Relaxed structures from a DFT study of Si on C's site at the Si core of the basal 30° Shockley partial in SiC (P63mc)

They can include metastable forms and reference structures, such as a clean host or a free molecule. Learned potentials proposed many of the starting structures, and made any amorphous part.

The defect in the perfect supercell (C447Si449, charge +2), relaxed in r2SCAN with forces of up to 0.17 eV/Å left:
896
Lattice="18.6574 -20.1532 -1.5388 18.6574 20.1532 1.5388 0 0 12.3107" pbc="T T T"
Si 17.754 -17.61 -0.004
C 17.766 -15.724 0
Si 15.987 -15.103 -0.001
Si 21.328 -15.099 0.001
C 15.99 -13.219 -0.001
C 21.324 -13.216 0.001
Si 14.211 -12.589 -0.001
Si 19.546 -12.584 -0.001
Si 24.88 -12.587 0
C 14.214 -10.697 0
C 19.546 -10.694 0
C 24.877 -10.696 0
Si 10.66 -10.077 0
Si 15.991 -10.071 0
Si 21.323 -10.07 0.001
Si 26.654 -10.074 0
C 10.662 -8.189 0
C 15.991 -8.185 0
C 21.322 -8.184 0
C 26.653 -8.187 0
Si 7.111 -7.564 0
Si 12.439 -7.556 0
Si 17.769 -7.553 0
Si 23.099 -7.554 0
Si 28.429 -7.557 0
C 7.114 -5.668 0
C 12.44 -5.662 0
C 17.769 -5.66 0
C 23.099 -5.661 -0.001
C 28.429 -5.663 -0.001
Si 5.339 -5.053 0.001
Si 10.664 -5.04 0
Si 15.992 -5.037 0
Si 21.322 -5.037 -0.001
Si 26.651 -5.038 -0.001
Si 31.981 -5.042 -0.002
C 5.34 -3.158 0.003
C 10.665 -3.151 0.001
C 26.651 -3.15 -0.001
C 31.981 -3.151 -0.003
C 15.993 -3.15 0
C 21.322 -3.149 0
Si 3.563 -2.539 0.005
Si 8.891 -2.521 0.001
Si 14.217 -2.519 0
Si 19.545 -2.519 0
Si 24.874 -2.519 -0.001
Si 30.202 -2.52 -0.002
C 3.598 -0.63 -0.015
C 8.892 -0.625 0.002
C 14.217 -0.625 0.001
C 19.545 -0.625 0
C 24.873 -0.625 -0.001
C 30.2 -0.625 -0.002
C 35.47 -0.628 -0.044
Si 10.671 0.001 0.002
Si 15.995 -0.001 0.001
Si 21.322 -0.001 0
Si 26.648 -0.001 0
C 15.101 -15.733 1.538
C 20.435 -15.721 1.542
Si 18.655 -15.097 1.541
C 13.324 -13.223 1.538
C 18.657 -13.215 1.54
C 23.992 -13.215 1.543
Si 16.878 -12.585 1.538
Si 22.213 -12.585 1.54
C 11.549 -10.7 1.539
C 16.88 -10.694 1.539
C 22.212 -10.694 1.54
Si 13.325 -10.073 1.539
Si 18.657 -10.07 1.539
Si 23.989 -10.071 1.54
C 7.998 -8.192 1.539
C 13.326 -8.186 1.539
C 18.657 -8.184 1.539
C 23.988 -8.185 1.539
C 29.317 -8.189 1.538
Si 9.775 -7.56 1.539
Si 15.104 -7.554 1.539
Si 20.434 -7.553 1.539
Si 25.765 -7.555 1.539
C 9.776 -5.664 1.54
C 15.104 -5.661 1.539
C 20.434 -5.66 1.538
C 25.764 -5.662 1.538
C 31.094 -5.664 1.537
Si 8.001 -5.044 1.54
Si 13.328 -5.038 1.539
Si 18.657 -5.037 1.538
Si 23.986 -5.037 1.538
Si 29.316 -5.04 1.537
C 8.003 -3.153 1.541
C 13.329 -3.15 1.54
C 29.316 -3.151 1.537
C 18.657 -3.149 1.539
C 23.986 -3.15 1.538
Si 6.229 -2.525 1.541
Si 11.554 -2.52 1.54
Si 16.881 -2.519 1.539
Si 22.21 -2.519 1.538
Si 27.538 -2.519 1.537
Si 32.868 -2.521 1.536
Si 0.889 -0.637 1.53
C 6.235 -0.625 1.545
C 11.554 -0.625 1.541
C 16.881 -0.625 1.539
C 22.209 -0.625 1.538
C 27.537 -0.625 1.538
C 32.865 -0.624 1.536
Si 8.017 0.003 1.543
Si 13.332 -0.001 1.54
Si 18.658 -0.001 1.539
Si 23.985 -0.001 1.538
Si 29.311 0 1.537
Si 34.635 0.006 1.531
C 8.003 1.891 1.541
C 13.329 1.887 1.54
C 18.657 1.886 1.539
C 23.986 1.887 1.538
C 29.315 1.888 1.537
C 34.646 1.892 1.536
C 2.708 1.961 1.544
Si 9.783 2.523 1.541
Si 15.107 2.518 1.54
Si 20.434 2.517 1.539
Si 25.762 2.519 1.538
Si 31.089 2.522 1.537
Si 4.486 2.572 1.544
C 4.46 4.446 1.541
C 9.777 4.416 1.54
C 15.104 4.411 1.539
C 20.434 4.41 1.538
C 25.764 4.412 1.538
C 31.093 4.416 1.537
Si 8.002 5.045 1.54
Si 13.328 5.037 1.539
Si 18.657 5.033 1.538
Si 23.986 5.035 1.538
Si 29.315 5.039 1.537
C 7.998 6.93 1.54
C 13.326 6.924 1.539
C 18.657 6.921 1.538
C 23.988 6.923 1.538
C 29.317 6.927 1.538
Si 11.55 7.558 1.539
Si 16.88 7.551 1.538
Si 22.211 7.551 1.538
Si 27.54 7.556 1.538
C 16.879 9.444 1.538
C 22.212 9.444 1.538
C 11.548 9.451 1.539
C 27.541 9.451 1.539
Si 13.325 10.072 1.539
Si 18.657 10.062 1.538
Si 23.99 10.066 1.537
C 13.324 11.961 1.538
C 18.655 11.95 1.536
C 23.992 11.954 1.536
Si 15.101 12.587 1.538
Si 20.436 12.573 1.536
C 15.102 14.485 1.537
C 20.435 14.466 1.537
Si 18.642 15.052 1.514
C 18.632 16.922 1.499
Si 16.873 17.618 1.524
C 18.64 -18.193 1.572
Si 20.444 -17.605 1.555
Si 2.934 0.118 1.567
Si 17.746 -17.58 3.11
C 17.759 -15.706 3.09
Si 15.98 -15.096 3.079
Si 21.326 -15.101 3.081
C 15.987 -13.215 3.078
C 21.324 -13.218 3.08
Si 14.21 -12.587 3.077
Si 19.547 -12.584 3.078
Si 24.88 -12.587 3.081
C 14.213 -10.696 3.077
C 19.546 -10.693 3.078
C 24.877 -10.696 3.079
Si 10.66 -10.077 3.078
Si 15.991 -10.071 3.078
Si 21.324 -10.07 3.079
Si 26.654 -10.074 3.079
C 10.662 -8.189 3.078
C 15.991 -8.185 3.078
C 21.323 -8.184 3.078
C 26.653 -8.187 3.077
Si 7.111 -7.564 3.079
Si 12.439 -7.557 3.078
Si 17.769 -7.553 3.078
Si 23.1 -7.554 3.078
Si 28.429 -7.557 3.077
C 7.114 -5.668 3.08
C 12.44 -5.662 3.078
C 17.769 -5.66 3.077
C 23.099 -5.661 3.077
C 28.429 -5.663 3.076
Si 5.34 -5.053 3.079
Si 10.664 -5.04 3.079
Si 15.992 -5.037 3.077
Si 21.322 -5.037 3.077
Si 26.651 -5.038 3.076
Si 31.981 -5.043 3.076
C 5.342 -3.159 3.081
C 10.665 -3.151 3.079
C 26.651 -3.15 3.076
C 31.982 -3.152 3.075
C 15.993 -3.15 3.078
C 21.322 -3.149 3.077
Si 3.568 -2.536 3.079
Si 8.891 -2.521 3.081
Si 14.217 -2.519 3.078
Si 19.545 -2.518 3.077
Si 24.874 -2.519 3.076
Si 30.202 -2.52 3.075
C 3.623 -0.628 3.119
C 8.894 -0.625 3.083
C 14.217 -0.625 3.079
C 19.545 -0.625 3.078
C 24.873 -0.625 3.077
C 30.201 -0.625 3.076
C 35.498 -0.629 3.099
Si 5.392 0.007 3.107
Si 10.672 0.001 3.081
Si 15.995 -0.001 3.079
Si 21.322 -0.001 3.078
Si 26.648 -0.001 3.076
Si 31.972 0.002 3.075
C 5.346 1.897 3.083
C 10.666 1.888 3.08
C 15.993 1.886 3.078
C 21.322 1.886 3.077
C 26.65 1.887 3.076
C 31.98 1.89 3.076
Si 7.126 2.53 3.085
Si 12.444 2.52 3.079
Si 17.77 2.517 3.078
Si 23.098 2.517 3.077
Si 28.425 2.52 3.076
Si 33.751 2.528 3.077
C 7.115 4.421 3.081
C 12.44 4.413 3.078
C 17.769 4.41 3.077
C 23.099 4.411 3.077
C 28.428 4.414 3.076
Si 10.665 5.04 3.079
Si 15.992 5.034 3.077
Si 21.322 5.033 3.077
Si 26.65 5.037 3.076
Si 31.978 5.043 3.076
Si 5.342 5.056 3.084
C 10.662 6.927 3.078
C 15.991 6.922 3.078
C 21.322 6.921 3.077
C 26.653 6.925 3.077
Si 19.545 7.549 3.077
Si 8.886 7.561 3.079
Si 14.214 7.554 3.078
Si 24.875 7.553 3.077
Si 30.204 7.56 3.077
C 14.213 9.447 3.077
C 19.546 9.443 3.078
C 24.877 9.447 3.078
C 8.884 9.454 3.078
Si 10.661 10.076 3.078
Si 15.989 10.066 3.078
Si 21.324 10.063 3.078
Si 26.654 10.072 3.078
C 15.988 11.954 3.077
C 21.326 11.951 3.078
Si 12.436 12.593 3.077
Si 17.765 12.572 3.077
Si 23.111 12.572 3.079
C 17.765 14.466 3.077
C 23.122 14.458 3.079
Si 15.991 15.103 3.076
Si 21.35 15.051 3.079
C 21.369 16.924 3.082
C 15.993 17.003 3.075
Si 19.544 17.35 3.073
Si 37.197 0.118 3.315
C 18.653 -18.255 4.621
Si 20.435 -17.623 4.624
C 15.096 -15.731 4.617
C 20.433 -15.731 4.618
Si 18.657 -15.093 4.623
C 13.324 -13.222 4.616
C 18.658 -13.213 4.619
C 23.99 -13.222 4.618
Si 16.878 -12.585 4.616
Si 22.214 -12.587 4.618
C 11.549 -10.699 4.617
C 16.88 -10.694 4.616
C 22.212 -10.695 4.617
Si 13.325 -10.073 4.617
Si 18.657 -10.069 4.617
Si 23.989 -10.071 4.618
C 7.998 -8.191 4.618
C 13.326 -8.186 4.617
C 18.657 -8.183 4.616
C 23.988 -8.185 4.617
C 29.317 -8.189 4.616
Si 9.775 -7.559 4.618
Si 15.104 -7.554 4.617
Si 20.434 -7.553 4.617
Si 25.764 -7.555 4.616
C 9.776 -5.664 4.618
C 15.104 -5.661 4.617
C 20.434 -5.66 4.616
C 25.763 -5.662 4.615
C 31.093 -5.665 4.614
Si 8.001 -5.043 4.619
Si 13.328 -5.038 4.617
Si 18.657 -5.036 4.616
Si 23.986 -5.037 4.615
Si 29.315 -5.04 4.614
C 8.003 -3.153 4.62
C 13.329 -3.15 4.617
C 29.315 -3.151 4.614
C 18.657 -3.149 4.617
C 23.986 -3.15 4.615
Si 6.23 -2.524 4.622
Si 11.554 -2.52 4.618
Si 16.881 -2.519 4.616
Si 22.209 -2.518 4.615
Si 27.537 -2.519 4.614
Si 32.863 -2.525 4.616
C 6.249 -0.627 4.637
C 11.555 -0.625 4.619
C 16.881 -0.625 4.617
C 22.209 -0.625 4.616
C 27.537 -0.625 4.615
C 32.852 -0.627 4.62
Si 2.68 0.007 4.636
Si 8.021 0.002 4.628
Si 13.332 0 4.618
Si 18.658 -0.001 4.617
Si 23.985 -0.001 4.616
Si 29.31 0 4.614
Si 34.61 0.009 4.645
C 2.669 1.892 4.621
C 8.005 1.89 4.622
C 13.329 1.887 4.618
C 18.657 1.886 4.616
C 23.986 1.887 4.615
C 29.314 1.888 4.614
C 34.642 1.897 4.621
Si 4.453 2.529 4.623
Si 9.783 2.523 4.62
Si 15.107 2.518 4.617
Si 20.434 2.517 4.617
Si 25.761 2.519 4.615
Si 31.086 2.523 4.614
C 4.445 4.421 4.618
C 9.777 4.415 4.618
C 15.104 4.411 4.617
C 20.434 4.41 4.616
C 25.763 4.412 4.615
C 31.092 4.416 4.615
Si 8.002 5.044 4.62
Si 13.328 5.037 4.617
Si 18.657 5.033 4.616
Si 23.986 5.035 4.615
Si 29.314 5.04 4.615
C 7.998 6.93 4.618
C 13.326 6.924 4.617
C 18.657 6.921 4.617
C 23.988 6.923 4.616
C 29.317 6.927 4.616
Si 11.55 7.558 4.617
Si 16.88 7.551 4.616
Si 22.211 7.551 4.616
Si 27.539 7.557 4.616
C 16.879 9.444 4.616
C 22.212 9.444 4.617
C 11.549 9.451 4.617
C 27.541 9.451 4.617
Si 13.325 10.072 4.617
Si 18.657 10.062 4.617
Si 23.99 10.066 4.619
C 13.325 11.962 4.616
C 18.655 11.95 4.619
C 23.992 11.954 4.62
Si 15.101 12.587 4.616
Si 20.436 12.572 4.62
C 15.102 14.485 4.615
C 20.436 14.466 4.62
Si 18.644 15.051 4.638
Si 16.877 17.614 4.621
Si 18.647 -20.144 4.658
C 0.892 -0.63 4.679
C 18.635 16.924 4.655
Si 17.759 -17.616 6.157
C 17.764 -15.727 6.155
Si 15.985 -15.102 6.154
Si 21.325 -15.106 6.157
C 15.99 -13.218 6.155
C 21.324 -13.22 6.156
Si 14.211 -12.589 6.155
Si 19.548 -12.581 6.155
Si 24.879 -12.591 6.156
C 14.214 -10.697 6.155
C 19.547 -10.692 6.155
C 24.877 -10.698 6.156
Si 10.66 -10.076 6.156
Si 15.991 -10.071 6.156
Si 21.324 -10.069 6.156
Si 26.654 -10.074 6.156
C 10.662 -8.188 6.156
C 15.992 -8.184 6.155
C 21.323 -8.184 6.155
C 26.652 -8.187 6.155
Si 7.109 -7.561 6.156
Si 12.439 -7.556 6.156
Si 17.769 -7.553 6.156
Si 23.099 -7.553 6.155
Si 28.428 -7.558 6.155
C 7.109 -5.665 6.156
C 12.44 -5.662 6.156
C 17.769 -5.66 6.155
C 23.099 -5.66 6.155
C 28.427 -5.663 6.153
Si 5.333 -5.044 6.157
Si 10.664 -5.04 6.156
Si 15.992 -5.037 6.155
Si 21.322 -5.036 6.155
Si 26.65 -5.038 6.154
Si 31.978 -5.044 6.154
C 5.333 -3.152 6.158
C 10.666 -3.151 6.157
C 26.65 -3.15 6.153
C 31.977 -3.153 6.154
C 15.993 -3.15 6.156
C 21.322 -3.149 6.155
Si 3.558 -2.522 6.159
Si 8.891 -2.521 6.159
Si 14.217 -2.519 6.156
Si 19.545 -2.518 6.155
Si 24.873 -2.519 6.154
Si 30.199 -2.521 6.153
C 3.563 -0.624 6.166
C 8.897 -0.626 6.163
C 14.217 -0.625 6.157
C 19.545 -0.625 6.155
C 24.872 -0.625 6.154
C 30.196 -0.625 6.154
C 35.531 -0.625 6.158
Si 5.344 0.002 6.165
Si 10.673 0.001 6.16
Si 15.995 -0.001 6.157
Si 21.322 -0.001 6.155
Si 26.646 -0.001 6.153
Si 31.964 0.003 6.16
C 5.336 1.89 6.16
C 10.667 1.888 6.158
C 15.993 1.886 6.156
C 21.322 1.886 6.155
C 26.649 1.887 6.153
C 31.975 1.89 6.154
Si 7.115 2.524 6.16
Si 12.444 2.52 6.157
Si 17.77 2.517 6.156
Si 23.098 2.517 6.155
Si 28.423 2.521 6.153
Si 33.744 2.532 6.159
C 7.11 4.417 6.157
C 12.44 4.413 6.156
C 17.769 4.41 6.155
C 23.099 4.411 6.155
C 28.427 4.414 6.154
Si 5.335 5.045 6.158
Si 10.665 5.04 6.157
Si 15.992 5.035 6.155
Si 21.322 5.033 6.155
Si 26.649 5.037 6.154
Si 31.975 5.045 6.154
C 10.662 6.927 6.156
C 15.991 6.922 6.156
C 21.323 6.921 6.156
C 26.652 6.925 6.155
Si 19.546 7.55 6.155
Si 8.886 7.561 6.157
Si 14.214 7.553 6.155
Si 24.875 7.553 6.155
Si 30.203 7.561 6.155
C 14.212 9.447 6.155
C 19.546 9.443 6.156
C 24.877 9.447 6.157
C 8.884 9.454 6.156
Si 10.661 10.076 6.156
Si 15.989 10.065 6.155
Si 21.324 10.065 6.157
Si 26.654 10.073 6.156
C 15.986 11.953 6.155
C 21.325 11.954 6.158
Si 12.436 12.593 6.154
Si 17.763 12.57 6.163
Si 23.101 12.587 6.157
C 17.756 14.457 6.171
C 23.101 14.485 6.156
Si 15.986 15.1 6.158
Si 21.323 15.103 6.155
C 15.986 16.995 6.159
C 21.323 17.003 6.155
Si 19.54 17.615 6.161
C 18.651 -18.255 7.688
Si 20.432 -17.624 7.694
C 15.096 -15.731 7.69
C 20.432 -15.732 7.696
Si 18.656 -15.094 7.688
C 13.323 -13.222 7.693
C 18.658 -13.213 7.692
C 23.989 -13.223 7.695
Si 16.878 -12.584 7.693
Si 22.213 -12.588 7.694
C 11.549 -10.699 7.694
C 16.88 -10.694 7.694
C 22.212 -10.696 7.694
Si 13.325 -10.073 7.694
Si 18.657 -10.069 7.695
Si 23.989 -10.072 7.694
C 7.997 -8.19 7.695
C 13.326 -8.186 7.694
C 18.657 -8.184 7.694
C 23.987 -8.185 7.694
C 29.316 -8.189 7.693
Si 9.774 -7.558 7.695
Si 15.104 -7.554 7.694
Si 20.434 -7.553 7.694
Si 25.764 -7.555 7.694
C 9.774 -5.663 7.695
C 15.104 -5.661 7.694
C 20.434 -5.66 7.694
C 25.763 -5.662 7.693
C 31.09 -5.666 7.692
Si 7.998 -5.042 7.695
Si 13.328 -5.038 7.694
Si 18.657 -5.037 7.694
Si 23.986 -5.037 7.693
Si 29.313 -5.041 7.692
C 7.999 -3.151 7.696
C 13.329 -3.15 7.695
C 29.313 -3.152 7.692
C 18.657 -3.149 7.694
C 23.986 -3.15 7.693
Si 6.223 -2.522 7.697
Si 11.554 -2.52 7.695
Si 16.881 -2.519 7.694
Si 22.209 -2.519 7.693
Si 27.535 -2.52 7.692
Si 32.864 -2.523 7.691
C 0.892 -0.629 7.695
C 6.226 -0.625 7.701
C 11.556 -0.625 7.697
C 16.881 -0.625 7.695
C 22.209 -0.625 7.694
C 27.533 -0.625 7.691
C 32.861 -0.625 7.69
Si 2.671 0.002 7.701
Si 8.005 0.001 7.698
Si 13.333 0 7.696
Si 18.658 -0.001 7.695
Si 23.985 -0.001 7.694
Si 29.304 0.001 7.692
Si 34.63 0.005 7.693
C 2.666 1.891 7.698
C 8.001 1.889 7.697
C 13.33 1.887 7.695
C 18.657 1.886 7.694
C 23.986 1.886 7.693
C 29.311 1.889 7.691
C 34.642 1.894 7.691
Si 4.446 2.524 7.698
Si 9.779 2.521 7.696
Si 15.107 2.518 7.695
Si 20.434 2.517 7.694
Si 25.761 2.519 7.693
Si 31.082 2.525 7.692
C 4.443 4.417 7.696
C 9.775 4.415 7.695
C 15.104 4.411 7.694
C 20.434 4.41 7.694
C 25.763 4.412 7.693
C 31.089 4.417 7.692
Si 8 5.042 7.695
Si 13.329 5.037 7.694
Si 18.657 5.033 7.694
Si 23.986 5.035 7.693
Si 29.312 5.041 7.692
C 7.997 6.928 7.695
C 13.326 6.924 7.695
C 18.657 6.921 7.694
C 23.988 6.923 7.694
C 29.316 6.928 7.693
Si 11.55 7.558 7.694
Si 16.88 7.551 7.694
Si 22.211 7.551 7.694
Si 27.539 7.557 7.694
C 16.88 9.445 7.694
C 22.212 9.446 7.695
C 11.549 9.451 7.694
C 27.542 9.451 7.695
Si 13.325 10.072 7.694
Si 18.659 10.063 7.696
Si 23.989 10.071 7.695
C 13.323 11.961 7.694
C 18.659 11.951 7.697
C 23.989 11.961 7.695
Si 15.099 12.587 7.694
Si 20.434 12.585 7.695
C 15.097 14.483 7.694
C 20.433 14.485 7.695
Si 18.653 15.098 7.697
C 18.651 16.992 7.698
Si 16.874 17.626 7.695
Si 17.745 -17.581 9.204
C 17.758 -15.705 9.219
Si 15.981 -15.095 9.228
Si 21.325 -15.103 9.233
C 15.986 -13.214 9.232
C 21.324 -13.219 9.233
Si 14.21 -12.587 9.232
Si 19.546 -12.584 9.232
Si 24.88 -12.587 9.231
C 14.213 -10.695 9.233
C 19.546 -10.694 9.233
C 24.877 -10.696 9.232
Si 10.661 -10.077 9.233
Si 15.99 -10.071 9.233
Si 21.323 -10.07 9.233
Si 26.654 -10.074 9.233
C 10.662 -8.188 9.233
C 15.992 -8.185 9.233
C 21.322 -8.184 9.233
C 26.652 -8.187 9.232
Si 7.109 -7.561 9.233
Si 12.439 -7.556 9.233
Si 17.769 -7.553 9.233
Si 23.099 -7.554 9.233
Si 28.429 -7.557 9.233
C 7.109 -5.664 9.234
C 12.44 -5.662 9.233
C 17.769 -5.66 9.233
C 23.099 -5.661 9.232
C 28.428 -5.663 9.232
Si 5.332 -5.044 9.234
Si 10.664 -5.04 9.233
Si 15.992 -5.037 9.233
Si 21.322 -5.037 9.232
Si 26.65 -5.038 9.232
Si 31.977 -5.044 9.229
C 5.332 -3.152 9.236
C 10.665 -3.151 9.234
C 26.651 -3.15 9.232
C 31.976 -3.154 9.228
C 15.993 -3.15 9.234
C 21.322 -3.149 9.233
Si 3.556 -2.522 9.236
Si 8.89 -2.521 9.234
Si 14.217 -2.519 9.234
Si 19.545 -2.519 9.233
Si 24.873 -2.519 9.232
Si 30.198 -2.521 9.229
C 3.559 -0.624 9.239
C 8.893 -0.626 9.234
C 14.218 -0.625 9.235
C 19.545 -0.625 9.233
C 24.873 -0.625 9.232
C 30.192 -0.625 9.227
C 35.526 -0.625 9.223
Si 5.339 0.002 9.235
Si 10.671 0.001 9.235
Si 15.995 -0.001 9.234
Si 21.322 -0.001 9.233
Si 26.647 -0.001 9.232
Si 31.959 0.002 9.223
Si 37.301 0.007 9.199
C 5.334 1.89 9.236
C 10.666 1.888 9.234
C 15.993 1.886 9.233
C 21.322 1.886 9.233
C 26.649 1.887 9.232
C 31.973 1.89 9.227
Si 7.114 2.523 9.234
Si 12.444 2.52 9.234
Si 17.77 2.517 9.233
Si 23.098 2.517 9.233
Si 28.423 2.521 9.232
Si 33.744 2.531 9.227
C 7.11 4.416 9.234
C 12.44 4.413 9.233
C 17.769 4.41 9.233
C 23.099 4.411 9.232
C 28.427 4.414 9.232
Si 5.334 5.044 9.234
Si 10.665 5.04 9.233
Si 15.992 5.035 9.233
Si 21.322 5.033 9.232
Si 26.649 5.037 9.232
Si 31.976 5.045 9.23
C 10.662 6.926 9.233
C 15.991 6.922 9.233
C 21.323 6.921 9.233
C 26.652 6.925 9.233
Si 19.546 7.549 9.232
Si 8.886 7.561 9.233
Si 14.215 7.554 9.233
Si 24.875 7.554 9.232
Si 30.203 7.561 9.232
C 14.214 9.448 9.233
C 19.547 9.442 9.233
C 24.877 9.449 9.233
C 8.884 9.453 9.233
Si 10.661 10.076 9.233
Si 15.991 10.068 9.233
Si 21.324 10.068 9.233
Si 26.653 10.074 9.233
C 15.99 11.957 9.232
C 21.323 11.959 9.233
Si 12.435 12.592 9.232
Si 17.767 12.582 9.233
Si 23.101 12.59 9.234
C 17.764 14.479 9.232
C 23.1 14.488 9.234
Si 15.986 15.104 9.231
Si 21.323 15.107 9.234
C 15.985 16.997 9.23
C 21.322 17.001 9.235
Si 19.544 17.624 9.233
C 18.633 -18.19 10.733
C 0.884 -0.629 10.708
Si 34.597 0.005 10.739
Si 20.437 -17.612 10.763
C 15.102 -15.733 10.77
C 20.435 -15.725 10.773
Si 18.654 -15.099 10.768
C 13.324 -13.223 10.771
C 18.656 -13.216 10.771
C 23.991 -13.216 10.77
Si 16.878 -12.585 10.771
Si 22.213 -12.585 10.771
C 11.549 -10.7 10.772
C 16.88 -10.694 10.772
C 22.212 -10.695 10.772
Si 13.325 -10.073 10.772
Si 18.657 -10.07 10.772
Si 23.989 -10.071 10.772
C 7.998 -8.191 10.771
C 13.326 -8.186 10.772
C 18.657 -8.184 10.772
C 23.988 -8.185 10.771
C 29.317 -8.189 10.771
Si 9.775 -7.559 10.772
Si 15.104 -7.554 10.772
Si 20.434 -7.553 10.772
Si 25.764 -7.555 10.772
C 9.776 -5.664 10.772
C 15.104 -5.661 10.772
C 20.434 -5.66 10.771
C 25.764 -5.662 10.771
C 31.093 -5.665 10.77
Si 8 -5.043 10.772
Si 13.328 -5.038 10.772
Si 18.657 -5.037 10.771
Si 23.986 -5.037 10.771
Si 29.315 -5.04 10.77
C 8.001 -3.153 10.773
C 13.329 -3.15 10.773
C 29.315 -3.151 10.77
C 18.657 -3.149 10.772
C 23.987 -3.15 10.771
Si 6.227 -2.525 10.772
Si 11.553 -2.52 10.772
Si 16.881 -2.519 10.772
Si 22.21 -2.519 10.771
Si 27.537 -2.519 10.77
Si 32.861 -2.524 10.764
C 6.237 -0.627 10.767
C 11.554 -0.625 10.774
C 16.881 -0.625 10.773
C 22.21 -0.625 10.771
C 27.536 -0.625 10.771
C 32.841 -0.626 10.755
Si 2.666 0.006 10.769
Si 8.016 0.003 10.772
Si 13.332 -0.001 10.773
Si 18.658 -0.001 10.772
Si 23.985 -0.001 10.772
Si 29.309 0 10.77
C 2.666 1.892 10.775
C 8.003 1.89 10.772
C 13.329 1.887 10.773
C 18.657 1.886 10.772
C 23.986 1.886 10.771
C 29.314 1.888 10.77
C 34.637 1.897 10.76
Si 4.449 2.527 10.773
Si 9.782 2.523 10.772
Si 15.107 2.518 10.773
Si 20.434 2.517 10.772
Si 25.761 2.519 10.771
Si 31.087 2.523 10.77
C 4.444 4.42 10.775
C 9.776 4.415 10.772
C 15.104 4.411 10.772
C 20.434 4.41 10.771
C 25.763 4.412 10.771
C 31.092 4.416 10.77
Si 8.002 5.043 10.77
Si 13.328 5.037 10.771
Si 18.657 5.033 10.771
Si 23.986 5.035 10.771
Si 29.314 5.04 10.77
C 7.998 6.93 10.772
C 13.326 6.924 10.772
C 18.657 6.921 10.772
C 23.988 6.923 10.771
C 29.317 6.927 10.771
Si 11.55 7.557 10.772
Si 16.88 7.551 10.771
Si 22.211 7.551 10.771
Si 27.54 7.557 10.771
C 16.88 9.445 10.771
C 22.212 9.446 10.771
C 11.548 9.451 10.772
C 27.542 9.451 10.771
Si 13.325 10.072 10.772
Si 18.658 10.063 10.77
Si 23.989 10.071 10.772
C 13.323 11.961 10.771
C 18.658 11.951 10.768
C 23.989 11.961 10.772
Si 15.099 12.586 10.77
Si 20.434 12.585 10.772
C 15.096 14.483 10.768
C 20.432 14.484 10.773
Si 18.652 15.098 10.768
C 18.65 16.992 10.767
Si 16.873 17.627 10.766
Si 37.178 0.108 12.094
Si 5.381 0.009 12.304
Si 31.971 0.001 12.306
C 5.343 1.896 12.313
C 10.665 1.888 12.312
C 15.993 1.886 12.311
C 21.322 1.886 12.31
C 26.651 1.887 12.309
C 31.979 1.889 12.307
Si 7.124 2.529 12.31
Si 12.444 2.52 12.312
Si 17.77 2.517 12.311
Si 23.098 2.517 12.31
Si 28.425 2.52 12.31
Si 33.751 2.528 12.305
C 7.114 4.42 12.311
C 12.44 4.413 12.311
C 17.769 4.41 12.31
C 23.099 4.411 12.31
C 28.428 4.414 12.309
Si 10.665 5.04 12.311
Si 15.992 5.035 12.31
Si 21.322 5.033 12.31
Si 26.65 5.037 12.309
Si 31.979 5.043 12.309
Si 5.341 5.056 12.307
C 10.662 6.927 12.311
C 15.991 6.922 12.31
C 21.323 6.921 12.31
C 26.653 6.924 12.31
Si 19.546 7.55 12.31
Si 8.886 7.561 12.31
Si 14.214 7.553 12.31
Si 24.876 7.553 12.309
Si 30.204 7.56 12.31
C 14.212 9.447 12.31
C 19.546 9.443 12.31
C 24.878 9.447 12.309
C 8.884 9.454 12.311
Si 10.661 10.076 12.311
Si 15.989 10.065 12.31
Si 21.324 10.065 12.309
Si 26.654 10.073 12.31
C 15.986 11.952 12.309
C 21.324 11.954 12.308
Si 12.436 12.593 12.31
Si 17.762 12.57 12.302
Si 23.101 12.587 12.311
C 17.756 14.456 12.293
C 23.1 14.486 12.312
Si 15.985 15.1 12.303
Si 21.322 15.103 12.312
C 15.983 16.994 12.301
C 21.32 17.003 12.315
Si 19.537 17.616 12.303
